Within LDA, Zr2PtNiSi4 [Pm, monoclinic] (-1% biaxial strain in the (001) plane) is found to have an average DOS within approximately ±0.2 eV of the Fermi level of 0.276 states/eV per atom.
Within AM05+U, Pb2HfNbO6 [P4/mmm] is found to have an average DOS within approximately ±0.2 eV of the Fermi level of 0.355 states/eV per atom.
Fe6CoPt [P4/mmm, tetragonal] (-2.4% uniaxial strain along [110]) was studied in PBE, where its average DOS within approximately ±0.2 eV of the Fermi level equals 0.621 states/eV per atom, its degree of spin polarisation around E_F equals -45.83 %, its maximum atom-resolved spin moment equals 2.742 μB, its energy relative to the unstrained structure equals 3.299 meV/atom and its applied uniaxial stress (σ > 0 for tension) equals -3.534 GPa.
Sc3TiN4 [Pm-3m, cubic] was studied in r2SCAN, where its average DOS within approximately ±0.2 eV of the Fermi level equals 0.162 states/eV per atom.